Calculated properties

When NaBrF (I4/mmm, tetragonal) is calculated with B3LYP, the calculated energy gap is 2.5 eV.
When CaCrF4 (I4/mcm) (spins ferromagnetic) is calculated with DFT (PBEsol), the calculated energy gap is 1.6 eV.
We ran PBE+D3 on zinc blende indium monoantimonide (F-43m, cubic) (uniaxial strain ε = +0.5% along [111]) and found that its calculated energy gap is 0.0 eV. Experimentally, unstrained InSb (ZnS type, F-43m) has a band gap of 0.17 eV (298 K).
We ran HSE06@PBE on Ge₂WO₅ (C2/m, monoclinic) and found that its calculated energy gap is 3.8 eV.
When Ga₂AlSbAs₂ (P3m1, trigonal) is calculated with HSE06 hybrid DFT, the calculated energy gap is 0.5 eV.
When rhombohedral BaTiO3 (R3m) is calculated with GW (G₀W₀@LDA), the calculated energy gap is 4.0 eV. When BaTiO3 (P4mm) is measured, the band gap is 3.25 eV.
When GeSiO₄ (Cmmm, orthorhombic) (+2% biaxial strain parallel to (100), zero out-of-plane strain) is calculated with RPBE, the calculated energy gap is 1.8 eV.
We ran HSE06@PBE on Ge₂CO₂ (I-4m2, tetragonal) and found that its calculated energy gap is 2.7 eV.
We ran WC on the strontium hafnium tin oxide Sr₂HfSnO₆ (Fm-3m, cubic) and found that its calculated energy gap is 4.0 eV.
We ran DFT (PBEsol) on ZnSiH₆ (Imma, orthorhombic) (at the lattice parameters of ZnGeH₆) and found that its calculated energy gap is 1.2 eV.
We ran HSE06 hybrid DFT on K4Sb3Br3 (Cm) and found that its calculated energy gap is 0.0 eV.
When α-cristobalite silicon(IV) oxide (+3.6% biaxial strain parallel to (001), zero out-of-plane strain) is calculated with HSEsol, the calculated energy gap is 7.2 eV. In the lab, unstrained SiO2 (phase not stated) shows a band gap of 9.0 eV (300 K).